Relaxed structures from a DFT study of Ru at the coincidence interface of Ir(111) with β-Si3N4(0001)

They can include metastable forms and reference structures, such as a clean host or a free molecule. Learned potentials proposed many of the starting structures, and made any amorphous part.

A periodic cell (Ir124N96RuSi72), relaxed in r2SCAN with the first 67 atoms held:
293
Lattice="13.5935 0 0 -6.7967 11.7723 0 -0.6622 -0.2067 22.9038" pbc="T T T"
Ir -0.175 1.789 1.442
Ir 5.171 1.795 1.435
Ir 10.735 1.868 1.389
Ir 0.954 4.197 1.37
Ir -2.969 6.338 1.383
Ir -3.002 11.196 1.44
Ir -0.253 11.193 1.434
Ir 9.219 4.051 1.47
Ir 7.773 6.46 1.53
Ir -0.32 6.565 1.455
Ir 2.485 6.605 1.521
Ir 5.256 11.116 1.526
Ir -1.621 4.132 1.635
Ir 3.691 4.161 1.587
Ir 6.486 4.155 1.584
Ir -4.312 8.729 1.578
Ir 1.13 8.877 1.57
Ir 3.842 8.855 1.643
Ir -5.702 11.151 1.582
Ir 2.544 11.29 1.57
Ir 2.469 1.737 1.694
Ir 7.839 1.787 1.68
Ir 5.148 6.513 1.658
Ir 6.515 8.815 1.656
Ir -1.596 8.893 1.679
Si 2.797 -0.15 20.997
N 4.523 0.003 20.964
N 11.264 1.145 21
N 2.027 1.412 20.97
N 6.979 1.462 20.963
Si 5.244 1.575 20.997
N 0.154 5.288 21.009
N 8.917 5.367 21.014
N -2.249 8.92 20.965
N 1.953 9.21 21.017
N 6.962 9.413 21.047
Si -1.275 10.36 20.984
Si -1.239 2.528 21.108
Si 9.57 3.732 21.108
N 4.636 4.958 21.062
Si -1.589 5.54 21.111
Si 5.614 6.447 21.135
Si 2.742 7.613 21.112
Si 5.185 9.518 21.121
N -2.284 3.933 21.216
N 4.514 7.858 21.194
N 8.872 -0.081 22.366
Si 10.645 0.282 22.378
Si 7.887 1.444 22.43
Si 1.595 2.211 22.436
N 4.719 2.359 22.413
N 2.426 3.825 22.381
Si 4.23 4.003 22.446
Si 1.222 5.179 22.379
Si 8.481 6.345 22.387
N 6.786 6.453 22.375
N 2.162 6.594 22.355
N -4.546 8.063 22.375
Si -2.733 8.147 22.429
Si -5.604 9.538 22.435
Si 1.342 10.043 22.408
N -0.333 10.408 22.403
N 4.593 10.528 22.363
N -4.419 10.777 22.409
N -0.151 2.511 22.5
N 9.013 2.805 22.5
N -2.12 6.487 22.5
Ir 11.98 1.027 3.636
Ir 1.071 5.694 3.636
Ir 9.274 5.688 3.649
Ir 3.863 0.972 3.742
Ir 6.496 0.972 3.744
Ir 5.145 3.346 3.749
Ir -4.334 10.394 3.742
Ir 1.105 10.444 3.741
Ir -1.625 10.465 3.743
Ir 1.07 0.991 3.799
Ir 9.277 1.036 3.809
Ir -0.262 3.344 3.787
Ir 2.426 3.343 3.831
Ir 7.901 3.369 3.788
Ir 10.62 3.366 3.811
Ir -1.616 5.699 3.788
Ir 3.772 5.712 3.783
Ir 6.527 5.687 3.789
Ir -2.971 8.033 3.811
Ir -0.252 8.049 3.776
Ir 7.904 8.029 3.769
Ir 2.433 8.076 3.773
Ir 5.167 8.063 3.826
Ir 6.549 10.422 3.804
Ir 3.841 10.456 3.764
Ir 7.903 0.226 5.939
Ir -0.281 0.207 6.014
Ir 2.435 0.213 5.975
Ir 5.165 0.218 5.992
Ir 10.63 0.206 5.986
Ir -1.627 2.549 5.979
Ir 1.078 2.558 6.01
Ir 3.809 2.558 5.98
Ir 6.543 2.567 5.973
Ir 9.261 2.59 6.007
Ir -2.993 4.938 5.987
Ir -0.248 4.915 5.965
Ir 2.447 4.933 5.971
Ir 5.149 4.905 5.973
Ir 7.883 4.94 5.99
Ir -4.364 7.268 5.955
Ir -1.61 7.262 5.965
Ir 1.119 7.278 5.985
Ir 3.795 7.282 6.012
Ir 6.524 7.268 6.017
Ir -5.698 9.628 5.98
Ir -2.996 9.628 5.952
Ir -0.267 9.632 5.959
Ir 2.457 9.642 5.963
Ir 5.179 9.633 6.025
Ir -1.625 8.818 8.144
Ir -2.986 11.179 8.131
Ir 2.472 11.204 8.149
Ir -0.193 11.255 8.145
Ir 2.469 1.755 8.232
Ir 5.187 1.787 8.178
Ir 7.911 1.798 8.188
Ir 10.644 1.797 8.221
Ir 3.794 4.139 8.181
Ir 6.535 4.135 8.184
Ir -1.609 4.152 8.16
Ir 1.089 4.151 8.2
Ir 9.259 4.163 8.225
Ir -3.054 6.535 8.199
Ir -0.249 6.502 8.165
Ir 5.148 6.466 8.186
Ir -4.354 8.829 8.229
Ir 1.081 8.838 8.166
Ir 3.786 8.838 8.193
Ir 6.513 8.845 8.227
Ir -5.716 11.218 8.222
Ir -0.275 1.76 8.254
Ir 2.417 6.489 8.348
Ir 7.899 6.522 8.261
Ir 5.168 11.17 8.325
Ir -1.68 5.835 10.248
Ir -1.494 10.421 10.168
Ir 9.29 1.002 10.329
Ir 2.452 3.334 10.335
Ru -0.305 8.03 10.289
Ir 5.073 7.992 10.334
Ir -4.34 10.454 10.347
Ir 3.918 0.917 10.398
Ir 6.711 0.981 10.441
Ir -0.238 3.265 10.414
Ir 5.21 3.288 10.411
Ir 7.941 3.362 10.42
Ir 10.677 3.42 10.421
Ir 6.525 5.686 10.387
Ir 1.155 10.39 10.357
Ir 11.896 0.938 10.485
Ir 1.167 1.053 10.499
Ir 3.805 5.555 10.481
Ir 9.208 5.806 10.505
Ir 7.83 8.108 10.497
Ir 6.575 10.421 10.501
Ir 0.956 5.631 10.56
Ir -2.929 8.211 10.563
Ir 2.29 8 10.669
Ir 3.783 10.352 10.664
N 2.158 9.657 11.968
Si 5.174 1.829 12.413
N 7.012 9.306 12.361
Si 5.245 9.522 12.441
Si -1.422 10.38 12.435
N 4.33 0.193 12.492
N 11.58 1.09 12.509
N 1.7 1.235 12.5
N 6.811 1.34 12.505
Si -1.173 2.576 12.497
Si 9.379 3.759 12.454
N -2.395 3.867 12.507
N 0.155 5.434 12.516
N 8.989 5.414 12.524
Si -1.57 5.52 12.497
Si 5.789 6.31 12.473
Si 3.226 6.9 12.507
N 4.779 7.821 12.468
N -2.292 8.871 12.474
Si -4.199 11.549 12.452
N 4.259 5.404 12.649
Si 1.549 10.221 13.645
N 9.076 0.048 13.684
N -0.241 10.33 13.747
Si 10.861 0.213 13.783
Si 7.956 1.42 13.777
Si 1.467 2.298 13.82
N 2.204 3.912 13.765
N -4.561 7.866 13.824
Si -2.809 8.011 13.844
Si -5.581 9.286 13.812
N 4.711 2.635 13.879
N 8.949 2.873 13.877
Si 3.915 4.187 13.886
Si 1.158 5.339 13.87
Si 8.392 6.25 13.876
N -2.094 6.403 13.906
N 2.241 6.744 13.91
N 4.758 10.357 13.88
N -4.564 10.684 13.908
N -0.234 2.618 13.951
N 6.639 6.326 13.952
N 2.008 9.316 15.141
N 4.522 0.017 15.211
Si -1.227 10.332 15.235
N 11.323 1.049 15.274
N 2.005 1.446 15.275
N 6.994 1.446 15.264
Si 5.234 1.66 15.263
Si -1.259 2.507 15.331
Si 9.52 3.74 15.304
N -2.311 3.926 15.299
N 4.491 5.002 15.334
N 0.185 5.39 15.324
N 8.836 5.366 15.327
Si -1.583 5.546 15.331
Si 5.561 6.41 15.333
Si 2.735 7.692 15.268
N 4.513 7.852 15.251
N -2.262 8.887 15.277
N 7.001 9.286 15.27
Si 5.245 9.473 15.299
Si -4.052 11.6 15.286
Si 1.534 10.16 16.638
N 9.046 0.007 16.669
Si 10.812 0.191 16.702
Si 7.996 1.44 16.693
Si 1.52 2.319 16.712
N 4.751 2.511 16.717
N 9.026 2.886 16.746
N 2.242 3.946 16.725
Si 1.199 5.39 16.733
Si 8.325 6.234 16.743
N 2.219 6.851 16.723
N -4.549 7.857 16.729
Si -2.783 8.043 16.716
Si -5.596 9.29 16.715
N -0.233 10.318 16.67
N 4.747 10.341 16.732
N -4.565 10.741 16.72
N -0.251 2.485 16.76
Si 4.008 4.126 16.753
N -2.058 6.421 16.763
N 6.553 6.406 16.767
N 4.517 0.007 18.115
N 11.322 1.044 18.149
N 2.008 1.447 18.147
N 7.01 1.457 18.138
Si 5.237 1.63 18.143
N -2.264 8.893 18.145
N 2.014 9.295 18.108
Si -1.23 10.343 18.119
Si -4.049 11.595 18.147
Si -1.244 2.493 18.197
Si 9.542 3.745 18.189
N -2.285 3.93 18.217
N 4.529 4.98 18.191
N 0.206 5.396 18.171
N 8.802 5.359 18.176
Si -1.563 5.553 18.2
Si 5.559 6.429 18.208
Si 2.747 7.677 18.171
N 4.512 7.859 18.196
N 6.998 9.316 18.162
Si 5.228 9.481 18.185
N 9.051 0.001 19.613
Si 10.815 0.195 19.585
Si 8.012 1.447 19.571
Si 1.52 2.319 19.582
N -0.252 2.482 19.639
N 4.747 2.496 19.581
N 9.04 2.897 19.635
N 2.254 3.944 19.644
Si 4.036 4.119 19.625
Si 1.202 5.38 19.599
Si 8.32 6.231 19.605
N -2.048 6.416 19.641
N 6.561 6.431 19.635
N 2.249 6.809 19.607
N -4.559 7.86 19.636
Si -2.785 8.034 19.578
Si -5.606 9.312 19.606
Si 1.523 10.143 19.566
N -0.236 10.332 19.555
N 4.728 10.346 19.616
N -4.554 10.738 19.58

A periodic cell (Ir124N96RuSi72), relaxed in r2SCAN with the first 67 atoms held:
293
Lattice="13.5935 0 0 -6.7967 11.7723 0 -0.6622 -0.2067 22.9038" pbc="T T T"
Ir -0.175 1.789 1.442
Ir 5.171 1.795 1.435
Ir 10.735 1.868 1.389
Ir 0.954 4.197 1.37
Ir -2.969 6.338 1.383
Ir -3.002 11.196 1.44
Ir -0.253 11.193 1.434
Ir 9.219 4.051 1.47
Ir 7.773 6.46 1.53
Ir -0.32 6.565 1.455
Ir 2.485 6.605 1.521
Ir 5.256 11.116 1.526
Ir -1.621 4.132 1.635
Ir 3.691 4.161 1.587
Ir 6.486 4.155 1.584
Ir -4.312 8.729 1.578
Ir 1.13 8.877 1.57
Ir 3.842 8.855 1.643
Ir -5.702 11.151 1.582
Ir 2.544 11.29 1.57
Ir 2.469 1.737 1.694
Ir 7.839 1.787 1.68
Ir 5.148 6.513 1.658
Ir 6.515 8.815 1.656
Ir -1.596 8.893 1.679
Si 2.797 -0.15 20.997
N 4.523 0.003 20.964
N 11.264 1.145 21
N 2.027 1.412 20.97
N 6.979 1.462 20.963
Si 5.244 1.575 20.997
N 0.154 5.288 21.009
N 8.917 5.367 21.014
N -2.249 8.92 20.965
N 1.953 9.21 21.017
N 6.962 9.413 21.047
Si -1.275 10.36 20.984
Si -1.239 2.528 21.108
Si 9.57 3.732 21.108
N 4.636 4.958 21.062
Si -1.589 5.54 21.111
Si 5.614 6.447 21.135
Si 2.742 7.613 21.112
Si 5.185 9.518 21.121
N -2.284 3.933 21.216
N 4.514 7.858 21.194
N 8.872 -0.081 22.366
Si 10.645 0.282 22.378
Si 7.887 1.444 22.43
Si 1.595 2.211 22.436
N 4.719 2.359 22.413
N 2.426 3.825 22.381
Si 4.23 4.003 22.446
Si 1.222 5.179 22.379
Si 8.481 6.345 22.387
N 6.786 6.453 22.375
N 2.162 6.594 22.355
N -4.546 8.063 22.375
Si -2.733 8.147 22.429
Si -5.604 9.538 22.435
Si 1.342 10.043 22.408
N -0.333 10.408 22.403
N 4.593 10.528 22.363
N -4.419 10.777 22.409
N -0.151 2.511 22.5
N 9.013 2.805 22.5
N -2.12 6.487 22.5
Ir 11.98 1.028 3.638
Ir 1.071 5.694 3.636
Ir 9.274 5.687 3.649
Ir 3.863 0.972 3.742
Ir 6.497 0.972 3.745
Ir 5.146 3.345 3.749
Ir -4.333 10.394 3.744
Ir 1.106 10.444 3.742
Ir -1.626 10.466 3.741
Ir 1.068 0.992 3.798
Ir 9.277 1.035 3.809
Ir -0.262 3.346 3.79
Ir 2.426 3.343 3.831
Ir 7.902 3.368 3.789
Ir 10.619 3.365 3.812
Ir -1.617 5.698 3.785
Ir 3.773 5.711 3.784
Ir 6.527 5.686 3.79
Ir -2.971 8.033 3.81
Ir -0.252 8.048 3.775
Ir 7.905 8.03 3.77
Ir 2.435 8.076 3.772
Ir 5.168 8.063 3.827
Ir 6.549 10.422 3.804
Ir 3.838 10.455 3.766
Ir 7.902 0.226 5.939
Ir -0.284 0.207 6.013
Ir 2.431 0.214 5.969
Ir 5.164 0.218 5.992
Ir 10.626 0.205 5.989
Ir -1.629 2.547 5.979
Ir 1.077 2.557 6.01
Ir 3.809 2.557 5.98
Ir 6.542 2.565 5.974
Ir 9.259 2.587 6.009
Ir -2.994 4.937 5.988
Ir -0.249 4.919 5.973
Ir 2.448 4.932 5.97
Ir 5.15 4.903 5.973
Ir 7.883 4.939 5.991
Ir -4.364 7.267 5.956
Ir -1.612 7.26 5.96
Ir 1.12 7.278 5.981
Ir 3.796 7.281 6.012
Ir 6.525 7.266 6.018
Ir -5.698 9.628 5.981
Ir -2.993 9.626 5.957
Ir -0.269 9.632 5.953
Ir 2.452 9.639 5.972
Ir 5.179 9.633 6.026
Ir -0.253 6.495 8.145
Ir -1.631 8.839 8.146
Ir 1.089 8.841 8.149
Ir -2.984 11.18 8.139
Ir 2.469 1.754 8.234
Ir 5.188 1.786 8.176
Ir 7.909 1.793 8.19
Ir 10.643 1.795 8.224
Ir 1.09 4.15 8.198
Ir 3.794 4.137 8.181
Ir 6.536 4.132 8.185
Ir -1.61 4.15 8.161
Ir 9.259 4.161 8.227
Ir -3.049 6.539 8.2
Ir 5.15 6.464 8.188
Ir -4.356 8.829 8.228
Ir 3.787 8.837 8.197
Ir 6.513 8.844 8.23
Ir -5.717 11.22 8.22
Ir -0.208 11.241 8.157
Ir 2.468 11.202 8.156
Ir -0.275 1.758 8.257
Ir 2.417 6.487 8.346
Ir 7.9 6.521 8.261
Ir 5.167 11.169 8.325
Ru -1.508 10.426 10.149
Ir 9.288 0.993 10.331
Ir 2.442 3.345 10.335
Ir -1.674 5.831 10.251
Ir -0.295 8.046 10.299
Ir 5.073 7.989 10.336
Ir -4.341 10.452 10.341
Ir 3.925 0.904 10.388
Ir 6.708 0.968 10.441
Ir -0.235 3.265 10.415
Ir 5.208 3.281 10.409
Ir 7.943 3.362 10.422
Ir 10.678 3.423 10.421
Ir 6.528 5.684 10.387
Ir 1.136 10.383 10.375
Ir 11.895 0.937 10.485
Ir 1.173 1.051 10.504
Ir 3.811 5.551 10.482
Ir 9.208 5.798 10.504
Ir 7.841 8.111 10.497
Ir 6.57 10.421 10.503
Ir 0.967 5.625 10.57
Ir -2.933 8.21 10.566
Ir 2.308 7.999 10.665
Ir 3.788 10.353 10.665
N 2.17 9.657 11.97
Si 5.185 1.826 12.409
N 7.018 9.305 12.361
Si 5.252 9.52 12.442
Si -1.379 10.376 12.426
Si -4.179 11.54 12.449
N 4.356 0.178 12.474
N 11.586 1.09 12.509
N 1.724 1.232 12.499
N 6.824 1.345 12.502
Si -1.166 2.575 12.497
Si 9.387 3.758 12.457
N -2.388 3.866 12.508
N 0.16 5.415 12.52
N 8.996 5.412 12.526
Si -1.563 5.519 12.498
Si 5.796 6.309 12.473
Si 3.233 6.898 12.508
N 4.785 7.82 12.471
N -2.306 8.901 12.47
N 4.266 5.402 12.648
Si 1.563 10.219 13.649
N 9.085 0.047 13.686
Si 10.87 0.213 13.783
Si 7.965 1.418 13.778
Si 1.478 2.293 13.819
N 2.213 3.908 13.767
N -4.555 7.866 13.822
Si -2.803 8.021 13.836
Si -5.574 9.286 13.811
N -0.224 10.326 13.755
N -0.225 2.611 13.949
N 4.717 2.628 13.875
N 8.957 2.871 13.879
Si 3.924 4.183 13.884
Si 1.166 5.333 13.872
Si 8.399 6.251 13.876
N -2.084 6.412 13.902
N 2.246 6.742 13.91
N 4.765 10.357 13.88
N -4.555 10.683 13.906
N 6.646 6.325 13.952
N 2.019 9.314 15.145
N 4.529 0.016 15.209
Si -1.22 10.332 15.235
N 11.33 1.049 15.275
N 2.012 1.444 15.277
N 7 1.445 15.263
Si 5.24 1.658 15.262
Si -1.252 2.507 15.33
Si 9.528 3.74 15.305
N -2.303 3.928 15.296
N 4.499 4.998 15.332
N 0.191 5.388 15.325
N 8.843 5.366 15.327
Si -1.577 5.55 15.328
Si 5.568 6.408 15.332
Si 2.742 7.689 15.269
N 4.52 7.849 15.251
N -2.256 8.889 15.276
N 7.008 9.286 15.27
Si 5.251 9.471 15.299
Si -4.045 11.598 15.286
Si 1.54 10.159 16.639
N 9.052 0.006 16.669
Si 10.817 0.191 16.702
Si 8.001 1.44 16.694
Si 1.525 2.318 16.713
N 4.756 2.51 16.715
N 9.031 2.885 16.746
N 2.246 3.945 16.725
Si 1.204 5.389 16.735
Si 8.33 6.234 16.743
N 2.224 6.85 16.724
N -4.544 7.857 16.728
Si -2.778 8.044 16.714
Si -5.591 9.289 16.715
N -0.228 10.318 16.672
N 4.752 10.341 16.732
N -4.56 10.74 16.72
N -0.246 2.485 16.761
Si 4.013 4.125 16.751
N -2.053 6.422 16.761
N 6.558 6.405 16.767
N 4.521 0.006 18.114
N 11.325 1.044 18.149
N 2.011 1.447 18.148
N 7.014 1.457 18.137
Si 5.24 1.63 18.142
N -2.261 8.893 18.144
N 2.018 9.295 18.11
Si -1.227 10.343 18.119
Si -4.046 11.595 18.147
Si -1.24 2.492 18.196
Si 9.545 3.745 18.19
N -2.282 3.93 18.216
N 4.532 4.979 18.19
N 0.209 5.396 18.171
N 8.806 5.359 18.177
Si -1.56 5.553 18.199
Si 5.563 6.429 18.207
Si 2.75 7.676 18.172
N 4.515 7.859 18.197
N 7.002 9.315 18.162
Si 5.231 9.481 18.184
N 9.052 0.001 19.613
Si 10.817 0.195 19.585
Si 8.013 1.447 19.571
Si 1.521 2.319 19.582
N -0.251 2.482 19.639
N 4.749 2.496 19.58
N 9.041 2.897 19.635
N 2.255 3.944 19.644
Si 4.038 4.119 19.624
Si 1.203 5.379 19.599
Si 8.322 6.231 19.605
N -2.046 6.416 19.64
N 6.562 6.431 19.636
N 2.251 6.808 19.607
N -4.557 7.86 19.636
Si -2.783 8.034 19.577
Si -5.604 9.312 19.606
Si 1.524 10.143 19.566
N -0.235 10.331 19.556
N 4.729 10.345 19.616
N -4.552 10.737 19.58

A periodic cell (Ir124N96RuSi72), relaxed in r2SCAN with the first 67 atoms held:
293
Lattice="13.5935 0 0 -6.7967 11.7723 0 -0.6622 -0.2067 22.9038" pbc="T T T"
Ir -0.175 1.789 1.442
Ir 5.171 1.795 1.435
Ir 10.735 1.868 1.389
Ir 0.954 4.197 1.37
Ir -2.969 6.338 1.383
Ir -3.002 11.196 1.44
Ir -0.253 11.193 1.434
Ir 9.219 4.051 1.47
Ir 7.773 6.46 1.53
Ir -0.32 6.565 1.455
Ir 2.485 6.605 1.521
Ir 5.256 11.116 1.526
Ir -1.621 4.132 1.635
Ir 3.691 4.161 1.587
Ir 6.486 4.155 1.584
Ir -4.312 8.729 1.578
Ir 1.13 8.877 1.57
Ir 3.842 8.855 1.643
Ir -5.702 11.151 1.582
Ir 2.544 11.29 1.57
Ir 2.469 1.737 1.694
Ir 7.839 1.787 1.68
Ir 5.148 6.513 1.658
Ir 6.515 8.815 1.656
Ir -1.596 8.893 1.679
Si 2.797 -0.15 20.997
N 4.523 0.003 20.964
N 11.264 1.145 21
N 2.027 1.412 20.97
N 6.979 1.462 20.963
Si 5.244 1.575 20.997
N 0.154 5.288 21.009
N 8.917 5.367 21.014
N -2.249 8.92 20.965
N 1.953 9.21 21.017
N 6.962 9.413 21.047
Si -1.275 10.36 20.984
Si -1.239 2.528 21.108
Si 9.57 3.732 21.108
N 4.636 4.958 21.062
Si -1.589 5.54 21.111
Si 5.614 6.447 21.135
Si 2.742 7.613 21.112
Si 5.185 9.518 21.121
N -2.284 3.933 21.216
N 4.514 7.858 21.194
N 8.872 -0.081 22.366
Si 10.645 0.282 22.378
Si 7.887 1.444 22.43
Si 1.595 2.211 22.436
N 4.719 2.359 22.413
N 2.426 3.825 22.381
Si 4.23 4.003 22.446
Si 1.222 5.179 22.379
Si 8.481 6.345 22.387
N 6.786 6.453 22.375
N 2.162 6.594 22.355
N -4.546 8.063 22.375
Si -2.733 8.147 22.429
Si -5.604 9.538 22.435
Si 1.342 10.043 22.408
N -0.333 10.408 22.403
N 4.593 10.528 22.363
N -4.419 10.777 22.409
N -0.151 2.511 22.5
N 9.013 2.805 22.5
N -2.12 6.487 22.5
Ir 11.982 1.028 3.636
Ir 1.072 5.691 3.632
Ir 9.274 5.687 3.648
Ir 3.864 0.971 3.742
Ir 6.497 0.972 3.744
Ir 5.146 3.346 3.749
Ir -4.333 10.393 3.743
Ir 1.108 10.444 3.741
Ir -1.625 10.466 3.74
Ir 1.07 0.991 3.8
Ir 9.278 1.034 3.809
Ir -0.261 3.345 3.79
Ir 2.427 3.343 3.832
Ir 7.903 3.368 3.789
Ir 10.62 3.364 3.813
Ir -1.615 5.697 3.786
Ir 3.773 5.711 3.784
Ir 6.527 5.686 3.79
Ir -2.971 8.033 3.809
Ir -0.25 8.048 3.774
Ir 7.906 8.029 3.77
Ir 2.436 8.077 3.773
Ir 5.169 8.063 3.827
Ir 6.551 10.422 3.805
Ir 3.839 10.455 3.766
Ir 7.907 0.225 5.94
Ir -0.281 0.206 6.018
Ir 2.435 0.213 5.974
Ir 5.164 0.22 5.987
Ir 10.631 0.206 5.984
Ir -1.627 2.546 5.978
Ir 1.078 2.558 6.01
Ir 3.81 2.558 5.979
Ir 6.545 2.566 5.973
Ir 9.261 2.587 6.009
Ir -2.993 4.936 5.987
Ir -0.246 4.919 5.972
Ir 2.449 4.932 5.972
Ir 5.151 4.904 5.974
Ir 7.884 4.939 5.991
Ir -4.362 7.266 5.955
Ir -1.609 7.261 5.959
Ir 1.122 7.274 5.974
Ir 3.798 7.282 6.012
Ir 6.526 7.267 6.018
Ir -5.697 9.627 5.981
Ir -2.991 9.625 5.956
Ir -0.264 9.63 5.952
Ir 2.454 9.639 5.972
Ir 5.18 9.632 6.026
Ir -0.25 6.494 8.14
Ir -1.631 8.825 8.124
Ir -2.981 11.18 8.133
Ir -0.199 11.255 8.136
Ir 2.471 1.754 8.233
Ir 5.188 1.785 8.177
Ir 7.911 1.793 8.192
Ir 10.644 1.793 8.223
Ir -1.608 4.149 8.16
Ir 1.092 4.148 8.2
Ir 3.794 4.137 8.181
Ir 6.537 4.132 8.186
Ir 9.261 4.16 8.227
Ir -3.049 6.536 8.199
Ir 5.151 6.464 8.188
Ir -4.352 8.829 8.231
Ir 3.788 8.837 8.197
Ir 6.515 8.844 8.231
Ir 1.092 8.857 8.167
Ir -5.715 11.218 8.223
Ir 2.468 11.192 8.173
Ir -0.274 1.759 8.257
Ir 2.417 6.486 8.339
Ir 7.901 6.52 8.263
Ir 5.172 11.171 8.32
Ir -1.481 10.413 10.171
Ir 9.289 0.989 10.326
Ir 2.451 3.338 10.335
Ir -1.674 5.828 10.252
Ir -0.29 8.036 10.291
Ir 5.071 7.991 10.336
Ru 1.167 10.376 10.34
Ir -4.342 10.454 10.349
Ir 3.928 0.907 10.397
Ir 6.719 0.964 10.443
Ir -0.237 3.267 10.416
Ir 5.21 3.285 10.41
Ir 7.944 3.355 10.421
Ir 10.681 3.427 10.42
Ir 6.528 5.685 10.389
Ir 11.897 0.937 10.486
Ir 1.168 1.053 10.501
Ir 3.814 5.548 10.48
Ir 9.211 5.803 10.505
Ir 7.84 8.109 10.495
Ir 6.579 10.42 10.501
Ir 0.967 5.631 10.569
Ir -2.933 8.207 10.581
Ir 2.303 8.009 10.661
Ir 3.779 10.356 10.666
N 2.156 9.669 11.954
Si 5.176 1.831 12.412
N 7.01 9.31 12.362
Si 5.243 9.524 12.442
Si -1.425 10.384 12.436
N 4.33 0.196 12.49
N 11.582 1.091 12.51
N 1.701 1.237 12.5
N 6.813 1.34 12.502
Si -1.172 2.578 12.499
Si 9.381 3.759 12.456
N -2.395 3.868 12.508
N 0.154 5.42 12.52
N 8.989 5.413 12.526
Si -1.569 5.522 12.5
Si 5.788 6.31 12.473
Si 3.224 6.903 12.503
N 4.78 7.822 12.471
N -2.334 8.901 12.488
Si -4.2 11.55 12.454
N 4.258 5.405 12.647
Si 1.551 10.22 13.637
N 9.076 0.048 13.682
N -0.241 10.328 13.746
Si 10.862 0.214 13.783
Si 7.957 1.419 13.777
Si 1.468 2.298 13.821
N 2.206 3.911 13.767
N -4.569 7.864 13.831
Si -2.819 8.017 13.849
Si -5.584 9.287 13.814
N 4.714 2.636 13.878
N 8.95 2.872 13.879
Si 3.916 4.188 13.885
Si 1.159 5.337 13.872
Si 8.389 6.249 13.877
N -2.094 6.411 13.906
N 2.24 6.745 13.908
N 4.758 10.359 13.882
N -4.568 10.687 13.909
N -0.234 2.618 13.952
N 6.637 6.323 13.953
N 2.008 9.316 15.138
N 4.521 0.017 15.21
Si -1.227 10.332 15.235
N 11.323 1.051 15.275
N 2.006 1.446 15.276
N 6.994 1.446 15.264
Si 5.234 1.66 15.263
Si -1.259 2.508 15.332
Si 9.521 3.74 15.305
N -2.311 3.928 15.298
N 4.49 5.002 15.333
N 0.185 5.39 15.325
N 8.835 5.365 15.328
Si -1.583 5.549 15.33
Si 5.56 6.41 15.333
Si 2.735 7.692 15.266
N 4.512 7.852 15.251
N -2.265 8.889 15.282
N 7 9.286 15.273
Si 5.244 9.473 15.3
Si -4.052 11.6 15.287
Si 1.534 10.16 16.635
N 9.046 0.007 16.668
Si 10.811 0.191 16.702
Si 7.996 1.44 16.693
Si 1.52 2.32 16.713
N 4.751 2.511 16.717
N 9.026 2.885 16.747
N 2.241 3.947 16.726
Si 1.199 5.391 16.734
Si 8.325 6.234 16.743
N 2.219 6.852 16.722
N -4.55 7.858 16.731
Si -2.784 8.044 16.719
Si -5.597 9.29 16.716
N -0.233 10.318 16.67
N 4.746 10.342 16.733
N -4.566 10.741 16.721
N -0.251 2.485 16.761
Si 4.007 4.127 16.752
N -2.058 6.422 16.764
N 6.552 6.407 16.767
N 4.517 0.007 18.114
N 11.321 1.044 18.149
N 2.008 1.447 18.148
N 7.01 1.457 18.138
Si 5.237 1.63 18.143
N -2.264 8.894 18.147
N 2.014 9.296 18.107
Si -1.23 10.343 18.119
Si -4.049 11.596 18.147
Si -1.244 2.493 18.197
Si 9.542 3.745 18.19
N -2.286 3.93 18.217
N 4.528 4.98 18.191
N 0.206 5.397 18.172
N 8.802 5.359 18.177
Si -1.564 5.553 18.2
Si 5.559 6.43 18.208
Si 2.747 7.677 18.17
N 4.512 7.859 18.197
N 6.998 9.316 18.163
Si 5.227 9.481 18.185
N 9.051 0.001 19.613
Si 10.815 0.195 19.585
Si 8.012 1.447 19.571
Si 1.52 2.32 19.583
N -0.252 2.482 19.639
N 4.747 2.496 19.581
N 9.04 2.897 19.635
N 2.254 3.944 19.645
Si 4.036 4.119 19.625
Si 1.202 5.38 19.599
Si 8.32 6.231 19.605
N -2.048 6.416 19.641
N 6.561 6.431 19.635
N 2.249 6.809 19.607
N -4.559 7.86 19.637
Si -2.785 8.034 19.578
Si -5.606 9.313 19.606
Si 1.523 10.143 19.565
N -0.236 10.332 19.555
N 4.727 10.346 19.617
N -4.554 10.738 19.58
